cubic PdRu3 in Pm-3m, No. 221 | PBE+D3(BJ) | formation energy per atom 0.23 eV atom⁻¹
rhombohedral BiSb3S2Te4 in R3m, No. 160 | PET-OMat-S+D3(BJ) (machine-learned potential) | formation energy per atom -0.20 eV atom⁻¹